Crystal & Symmetry & System & Theory & Remark & Formation energy E$_f$ [eV] \\
\hline
Sc$_2$AsSe & P4/mmm & neutral As$_\text{Se}$, 32-site supercell, all Δμ = 0 relative to the elemental phases & DFT (PBEsol) & - & 0.53 \\
PdNi$_2$Ag$_3$In$_9$ & P3m1 & neutral V$_\text{Ni}$ (next to 3 Ag and 8 In), 45-site supercell, all Δμ = 0 relative to the elemental phases & r²SCAN+rVV10 & - & 0.53 \\
RhAg$_7$ & Fm$\bar{3}$m & neutral V$_\text{Ag}$ (next to 12 Ag), supercell of 32 atoms, under silver-rich conditions & hybrid DFT (HSE06) & doubtful: it includes the strain energy of another functional's geometry & 0.74 \\
Pt$_5$SSe$_8$Te & P3m1 & neutral V$_\text{Pt}$ (site 5 of 5), 45-site supercell, all Δμ = 0 relative to the elemental phases & MS-PBEl & doubtful: it includes the strain energy of another functional's geometry & 2.28 \\
Zr$_2$Co$_2$Al & P4/mbm & neutral Co$_\text{Al}$, 30-site supercell, all Δμ = 0 relative to the elemental phases & DFT (PBEsol) & - & 1.38 \\
MgCd$_2$Zn$_2$Se$_5$ & R3m & neutral Se$_\text{i}$, 40-site supercell, all Δμ = 0 relative to the elemental phases & DFT (r2SCAN) & - & 1.59 \\
Na5PuO6 & C2/m & neutral O vacancy (site 1 of 2), 36-atom cell, from the pure elements & MACE-MPA-0 (machine-learned potential) & - & 2.90 \\
In8P7Sb & R3m & neutral Sb-on-P antisite (site 2 of 7), 48-atom cell, from the pure elements & MACE-MPA-0+D3(BJ) (machine-learned potential) & - & 0.39 \\
Sc2IrPd3Si4 & P-4m2 & neutral Si vacancy (site 2 of 3), 40-atom cell, from the pure elements & hybrid DFT (HSE06) & doubtful: it includes the strain energy of another functional's geometry & 1.19 \\
Au$_{12}$AgZn$_3$ & P4/mmm & neutral V$_\text{Au}$ (site 2 of 5), 32-site supercell, all Δμ = 0 relative to the elemental phases & DFT (LDA) & doubtful: it includes the strain energy of another functional's geometry & 1.64 \\
Hf$_2$WIrO$_8$ & Cmm2 & neutral W$_\text{Hf}$ (site 1 of 2), 24-site supercell, all Δμ = 0 relative to the elemental phases & optPBE-vdW & doubtful: it includes the strain energy of another functional's geometry & 5.64 \\
Cd$_5$ZnS$_4$Se$_2$ & Pmm2 & neutral V$_\text{Cd}$ (next to 3 S and 1 Se), 24-site supercell, all Δμ = 0 relative to the elemental phases & DFT (PBEsol) & doubtful & 3.78 \\
Cs2ZrBr5I & I4mm & neutral Li interstitial, 36-atom cell, from the pure elements & DFT (r2SCAN) & - & -0.72 \\
Sr$_2$AgZn$_4$Ga$_3$ & P$\bar{4}$m2 & neutral Ag$_\text{Zn}$ (site 3 of 3), 30-site supercell, all Δμ = 0 relative to the elemental phases & DFT (PBEsol) & - & 0.15 \\
AgCu$_5$ & P4/mmm & neutral V$_\text{Cu}$ (site 1 of 3), supercell of 54 atoms, under silver-rich conditions & DFT (PBEsol) & - & 1.29 \\
NbMo4SSe9 & - & neutral Nb-on-Mo antisite (next to 6 Se) in a sheet, 30-atom cell, from the pure elements & PET-OMat-S (machine-learned potential) & - & -0.41 \\
CoNi3Si8 & Cmmm & neutral Si interstitial, 24-atom cell, from the pure elements & DFT (r2SCAN) & - & 5.16 \\
FeAlO$_4$ & I4$_1$md & neutral V$_\text{Al}$, 36-site supercell, all Δμ = 0 relative to the elemental phases & WC & not the ground state; doubtful: it includes the strain energy of another functional's geometry & 11.33 \\
palladium monotelluride & R$\bar{3}$m & neutral V$_\text{Te}$, supercell of 28 atoms, under tellurium-rich conditions & DFT (r2SCAN) & doubtful: it includes the strain energy of another functional's geometry & 1.27 \\
PtCu6Zn & P4/mmm & neutral Pt vacancy, 32-atom cell, from the pure elements & hybrid DFT (HSE06) & doubtful: it includes the strain energy of another functional's geometry & 2.04 \\
Hf$_2$Pt$_2$Se$_5$Te$_3$ & Pm & neutral V$_\text{Te}$ (site 3 of 3), 24-site supercell, all Δμ = 0 relative to the elemental phases & HSE06+D3(BJ) & doubtful: it includes the strain energy of another functional's geometry & 2.36 \\
Sb$_6$STe$_8$ & - & neutral V$_\text{Te}$ (site 2 of 3) in a sheet, 30-site supercell, all Δμ = 0 relative to the elemental phases & DFT (LDA) & doubtful: it includes the strain energy of another functional's geometry & 2.35 \\
LaCoN3 & C2/m & neutral Co vacancy, 30-atom cell, from the pure elements & DFT (r2SCAN) & - & 0.98 \\
CoZnSb & F$\bar{4}$3m & neutral V$_\text{Co}$, 24-site supercell, all Δμ = 0 relative to the elemental phases & r²SCAN+rVV10 & doubtful: it includes the strain energy of another functional's geometry & -0.08 \\
SmBi$_2$O$_4$Br & P4/mmm & neutral V$_\text{Br}$, 32-site supercell, all Δμ = 0 relative to the elemental phases & DFT (r2SCAN) & - & 2.63 \\
TaMo$_3$Se$_4$Te$_4$ & P1 & neutral Te$_\text{i}$, 24-site supercell, all Δμ = 0 relative to the elemental phases & rVV10 & doubtful: the cells may differ in a second way, such as a distortion that only some of them made, so their differences needn't come from the stated change & 2.61 \\
Sr$_3$PdSn$_3$Bi$_2$ & P31m & neutral Sn$_\text{Bi}$, 27-site supercell, all Δμ = 0 relative to the elemental phases & SevenNet-l3i5 (machine-learned potential) & - & 0.34 \\
Sc$_3$Pt$_7$Si$_4$ & P$\bar{1}$ & neutral Sc$_\text{Pt}$ (next to 2 Si), 28-site supercell, all Δμ = 0 relative to the elemental phases & DFT (r2SCAN) & - & 0.73 \\
La$_3$Au$_8$In$_3$ & P$\bar{1}$ & neutral V$_\text{Au}$ (5-fold site), 28-site supercell, all Δμ = 0 relative to the elemental phases & PET-OMat-S (machine-learned potential) & - & 0.76 \\
Mn$_4$SnO$_8$ & C2/m & neutral V$_\text{O}$ (site 1 of 3), 26-site supercell, all Δμ = 0 relative to the elemental phases & DFT (PBEsol) & not the ground state & 3.36 \\
PdGa$_5$ & I4/mcm & neutral Ga$_\text{Pd}$, supercell of 24 atoms, under palladium-rich conditions & BEEF-vdW & doubtful: it includes the strain energy of another functional's geometry & 2.52 \\
Sc$_2$CoAl$_8$ & P4/mmm & neutral Al$_\text{i}$, 33-site supercell, all Δμ = 0 relative to the elemental phases & DFT (r2SCAN) & - & 1.54 \\